Calculated properties

According to r2SCAN with spin–orbit coupling, LiAg₂Al (Fm3̄m) (remark: not checked against measurements) has a square of the Drude plasma energy, (ħω_p)² of 72.4 eV².